Compound, Space group, Case, Functional, Remark, Result, expt.
1T-FeCl₂, "P-3m1, no. 164", -, rev-vdW-DF2, -, density of states within about 0.2 eV of the Fermi energy 0.807 states/eV per atom; mean Fermi speed 1.469 10⁵ m/s; spin polarization ratio near the Fermi energy -100 %; highest spin magnetic moment among all atomic sites 3.498 μ_B, "FeCl2 (hexagonal, R-3m): ordered moment 4.4 μB (for Fe, neutron diffraction)"
ZrNb₂CN₂, "P3m1, no. 156", -, r²SCAN, -, density of states within about 0.2 eV of the Fermi energy 0.428 states/eV per atom, -
TaWS2Te2, Cm, -, optB88-vdW, -, density of states within about 0.2 eV of the Fermi energy 0.632 states/eV per atom, -
K₂MoCl₆, "Fm-3m, no. 225", +0.75% isotropic strain within the (111) plane, GGA-PBEsol, -, density of states within about 0.2 eV of the Fermi energy 0.550 states/eV per atom; spin polarization ratio near the Fermi energy 100 %; highest spin magnetic moment among all atomic sites 1.561 μ_B; E_strained − E_unstrained -0.112 meV per atom; average in-plane stress (tensile positive) 0.247 GPa, -
HfV, P-6m2, -, PW91, -, density of states within about 0.2 eV of the Fermi energy 1.322 states/eV per atom; mean Fermi speed 2.409 10⁵ m/s; spin polarization ratio near the Fermi energy 53.66 %; highest spin magnetic moment among all atomic sites 1.157 μ_B, -
TiNbRu₄Al₂, "P4/mmm, no. 123", -, LAK, -, density of states within about 0.2 eV of the Fermi energy 0.609 states/eV per atom, -
NbAlAs2, P3m1, at 12 GPa, GGA-PBEsol, "doubtful: the k-mesh, or the interpolation on it, may be too coarse", density of states within about 0.2 eV of the Fermi energy 0.807 states/eV per atom; mean Fermi speed 3.743 10⁵ m/s, -
Sn₂NbSe₃Te₃, "P3m1, no. 156", in the unit cell of Sn₂VSe₃Te₃, PBE+D3(BJ), -, density of states within about 0.2 eV of the Fermi energy 0.581 states/eV per atom, -
fluorite-type LaH₂, -, "+1.5% uniaxial deformation along [001], cell otherwise fixed", GGA-PBE, -, density of states within about 0.2 eV of the Fermi energy 0.319 states/eV per atom; mean Fermi speed 5.122 10⁵ m/s; E_strained − E_unstrained 0.888 meV per atom; applied uniaxial stress (σ > 0 for tension) 1.274 GPa, -
CaPbNb2O6, P4/mmm, -, LDA, -, density of states within about 0.2 eV of the Fermi energy 0.334 states/eV per atom, -
Sn₂Si₃C₄Ge, "R3m, no. 160", pressure: 6 GPa, optB88-vdW, -, density of states within about 0.2 eV of the Fermi energy 0.190 states/eV per atom, -
fcc Ti, -, -0.8% strain applied along the [110] axis, GGA-PBE, -, density of states within about 0.2 eV of the Fermi energy 1.725 states/eV per atom; mean Fermi speed 3.386 10⁵ m/s; E_strained − E_unstrained 0.505 meV per atom; applied uniaxial stress (σ > 0 for tension) -0.852 GPa, -